Simulation summary

TaCoCuAl (P4mm)
functional: r2SCAN+rVV10
mean density of states in a window of roughly ±0.4 eV centred on EF: 0.586 states/eV per atom

Hf5Co2Pt (Fmmm, #69), Au on the Pt site, on 1 of 4 sublattice sites
functional: BEEF-vdW
mean density of states in a window of roughly ±0.4 eV centred on EF: 1.097 states/eV per atom